Simulation summary

[r2SCAN-D4//ωB97X-D3(BJ)] the gas-phase protolysis SnCl3I + HI → SnCl2I2 + HCl: enthalpy of reaction at 298 K = -20.6 kJ mol⁻¹
[DD-PBE0 on HSE06 geometries] zincblende GaAs, O_As–H_i center, charge +1, spin 1/2, about Cs symmetry (remark: this charge is never the stable one): summed spin population Σρ(As) = 0.27 electrons, summed spin population Σρ(Ga) = 0.46 electrons, summed spin population Σρ(H) = 0.22 electrons, summed spin population Σρ(O) = 0.06 electrons
[rev-vdW-DF2] amorphous Al2O3 with 7.2 OH per nm², band of the bend of OH bonded to two Al (the 2nd highest in wavenumber of 4 such; one mode per cell) at the reacting site after the step O-H* + HfCl4 → O-HfCl3* + HCl, 1.1 nm² cell (remark: such values missed their lab check in r2SCAN+rVV10; one small patch, and a learned potential made the glass; other bonds also changed, which the equation doesn't show; the product may have lower forms): harmonic vibrational frequency = 1091 cm^-1
[r2SCAN on r2SCAN+rVV10 geometries] amorphous Zr2Al2O7, one Ar atom, at one cell's lowest site, centred 2.15 Å from the nearest atom of the undisturbed glass, closest contact Ar to O 2.60 Å (remark: not checked against measurements; a learned potential made the glass): binding energy of the dissolved species in the host (free gas as zero, negative if bound) = 1.56 eV
[r2SCAN+rVV10] Si(111), with one OH on each top Si atom, band of the bend of OH bonded to Si (5 modes per cell) at the reacting site before the step O-H* + SiMe3(NMe2) → O-SiMe3* + HNMe2, 1.2 nm² cell (remark: not checked against measurements; an idealized termination): infrared intensity I_⊥ (per cell, field perpendicular to the surface plane) = 150 km/mol
[r2SCAN] glassy Ga2O3, O atom (bonded to 3 Ga; 2.64 Å from the defect) at an O vacancy holding two H (charge 0; as two H on metals; the missing O was bonded to 3 Ga; nearest metals Ga at 1.7 Å, Ga at 2.1 Å, Ga at 2.9 Å, Ga at 3.2 Å and Ga at 3.5 Å) (remark: not checked against measurements; a learned potential made the glass; with the core hole its sign may differ): O 1s binding energy shift in the initial-state approximation, relative to the O mean in the pristine film = 0.05 eV, initial-state O 1s core-level binding energy shift relative to the same atom in the defect-free structure = 0.28 eV
[HISS] interstitial hydrogen close to the interface between SiO2 and GaN(1-100), 2.9 Å into the amorphous SiO2 from interface 2, bonded to 1 O at charge +1, bonded to 2 Ga at charge -1 (remark: one site in one model; a metastable level in HSE06; its depth differs with its charge; the same calculation in HSE06 missed its lab check): trap energy E_T − E_V for the 0/-1 transition, with respect to the GaN valence band = 2.93 eV
[B3LYP-D4/C-PCM] hydrolysis of the Ge-Ge bond in GeH2(GeH3)-GeH3 (a cluster model of germanium) in aqueous solution, no further explicit waters, etchant at 1 mol/L, direct path with no adduct (remark: this method missed its lab check; ωB97M-V's barriers for Ge and SiGe are far above those from measured etch rates): ΔG(lower → upper point) at T = 25 °C using the barrier-determining pair from ωB97M-V = 201.9 kJ mol⁻¹
[optB88-vdW//rev-vdW-DF2] reaction MoO2(acac)2* → MoO2(acac)* + acac* on Mo(110) precovered with 1.1 acac per nm², 1.75 nm² cell, acac: acetylacetonate (remark: the same calculation in rev-vdW-DF2 missed its lab check on clean surfaces' barriers; the barrier may be far too high, as the path may not begin at the reactant's lowest pose; the search may have missed a lower arrangement of the layer; the clean surface's value is doubtful): ΔΔE_TS (covered − clean, each vs. gas phase) = 0.21 eV
[harmonic transition-state theory on rev-vdW-DF2] the reaction Al(CH3)3* → Al(CH3)2* + CH3* on Al-terminated θ-CuAl2(001) precovered with 2.2 hfac per nm², 1.83 nm² cell, hfac: hexafluoroacetylacetonate (remark: this method missed its lab check on clean surfaces' barriers; the layer rearranges into a lower form than its reference; the surface itself rearranges; the layer has a lower arrangement that the search missed; counts from the reactant's rearranged layer; the search may have missed a lower arrangement of the layer): log10 of the reverse rate constant in s⁻¹ at 300 °C, per site at unit coverages = 3.4
[harmonic transition-state theory on r2SCAN+rVV10//rev-vdW-DF2] bond scission in Nb(CH3)3Cl2* to give Nb(CH3)2Cl2* and CH3* on Si-terminated NbSi2(10-12) with a pre-existing H adlayer of 9.8 atoms per nm², 1.53 nm² cell (remark: the same calculation in rev-vdW-DF2 missed its lab check on clean surfaces' barriers; the layer rearranges into a higher form than its reference, and a lower one may exist; may be too fast, as any rise to the separated fragments isn't counted): log10 of the forward rate constant in s⁻¹ at 200 °C = 12.5, log10 of the forward rate constant in s⁻¹ at 300 °C = 12.6, log10 of the forward rate constant in s⁻¹ at 400 °C = 12.8, log10 γ (reaction probability per gas-phase collision with the surface, no blocking by the layer, 300 °C) = -3.3
[r2SCAN+rVV10] otherwise clean Ge(001)-2×1, reaction SiH2Cl* → SiHCl* + H* (decomposition of an adsorbed fragment; the group's H moves to a surface Ge atom that is bonded to its site, and its Si atom bonds to a surface Ge atom that is bonded to its site) at neighbouring atoms of two dimers in one row (Ge-SiH2Cl and Ge-Cl), 2.56 nm² cell (remark: this method missed its lab check on barriers; a state with two lone dangling bonds may have a lower, spin-polarized form; the reference surface relaxed to a lower form): activation barrier = 0.72 eV